DFT results

Within r2SCAN, the C-O pair (interstitial C and interstitial O) in Mo [Im-3m] (108-site supercell, 3.81 Å apart, sharing 1 host neighbour, C beside 6 Mo, O beside 4 Mo) (remark: not checked against measurements; the interaction reaches far, so further shells and periodic images may matter) is found to have a binding energy of the complex (positive if association is favoured) of 0.318 eV.
Within PBEsol on rescaled r2SCAN geometries, the Ti-Cl complex (substitutional Ti and off-center substitutional Cl on two Ru sites) in ruthenium (Ru) [#194] (96-site cell, d_pair = 2.30 Å, site-to-site distance 2.65 Å, 2 host neighbors in common, CN(Cl–Ru) = 2) (remark: the same calculation in r2SCAN missed its lab check on indium's pairs in Cu and Ag; may include binding to the vacancy beside Cl) is found to have a binding energy of the complex (positive if association is favoured) of 0.355 eV.
Within PBEsol on rescaled r2SCAN geometries, the Rh-H pair (Rh on Cu's site and interstitial H) in Cu [Fm-3m] (108-site supercell) (remark: not checked against measurements) is found to have a binding energy E_b in the most energetically favorable arrangement identified (positive values indicate attraction) of 0.212 eV.